Calculated properties

We ran r2SCAN on hcp Ru asymmetric 64° GB (8 -9 1 12)/(3 2 -5 -18) with interstitial C (rank 89 among 106 sites, lowest MLIP energy first, solute density 0.8 nm⁻²) and found that its minimum C-Ru distance is 1.84 Å, its Bader charge on the carbon solute is -0.68 e and its Voronoi volume of the C solute is 9.7 Å3.